formula, case, method, remark, result
layered hexagonal (held flat) AlN with Mg on 16.7% of the cation sites and Ge on 16.7% of the cation sites, "stress-free, one quasi-random Al32Mg8Ge8N48 cell", DFT-LDA, not checked against measurements, cell parameter a 3.317 Å; unit-cell edge c 4.190 Å
(110)-oriented SrTiO3/SrHfO3 perovskite superlattice, "1 and 3 cation planes in turn, stress-free, space group P21, pseudocubic axes a ≤ b", GGA-PBEsol, not checked against measurements, lattice parameter along the a axis 4.024 Å; b 4.024 Å; cell parameter along the c axis 4.056 Å; Vf.u. 65.67 Å3; mean octahedron–anion–octahedron bond angle 158.8 degrees; maximum lattice angle deviation from 90° 0.2 degrees
zinc blende AlN with Ca on 4.17% of the cation sites and Sn on 4.17% of the cation sites, "stress-free, one quasi-random Al44Ca2Sn2N48 cell", r²SCAN, not checked against measurements, cell parameter a 4.429 Å
polar orthorhombic (Pca21) ZrO2 with N on 3.12% of the anion sites and Cl on 3.12% of the anion sites, "stress-free, Zr32O60N2Cl2 cell", r²SCAN, not checked against measurements, cell parameter a 5.320 Å; lattice parameter b 5.108 Å; unit-cell edge c 5.129 Å
Hf0.5Zr0.5O2 in the polar orthorhombic (Pca2₁) phase with anion-site N (3.12%) and compensating vacancies on 1.56% of the O sites, "(111) film at 0% biaxial strain, one quasi-random Hf16Zr16O61N2 cell", GGA-PBEsol, not checked against measurements, cell parameter a 5.247 Å; lattice parameter b 5.037 Å; unit-cell edge c 5.073 Å
NaCl-type MgO with 4 Be substituted for Mg per 16 formula units, "one quasi-random cell, (111) film clamped to the lattice of VN, space group P1, pseudocubic axes a ≤ b ≤ c", GGA-PBEsol, not checked against measurements; for one orientation of the dopants; the film keeps a shear from its dopants' order, lattice parameter along the a axis 4.092 Å; b 4.109 Å; cell parameter along the c axis 4.189 Å
wurtzite ZnO:Li (4.17% of cation sites) with compensating O vacancies (2.08% of O sites), "stress-free, one quasi-random Zn46Li2O47 cell", r²SCAN+rVV10, not checked against measurements, cell parameter a 3.230 Å; unit-cell edge c 5.193 Å
layered hexagonal (held flat) GaN with Mg on 18.8% of the cation sites and compensating vacancies on 6.25% of the N sites, "stress-free, one quasi-random Ga39Mg9N45 cell", DFT-LDA, not checked against measurements, cell parameter a 3.352 Å; unit-cell edge c 4.517 Å
rocksalt Al0.67Sc0.33N co-doped with 4.17% Hf on the cation sublattice and 4.17% C on the anion sublattice, "stress-free, one quasi-random Al30Sc16Hf2C2N46 cell", GGA-PBEsol, not checked against measurements, cell parameter a 4.245 Å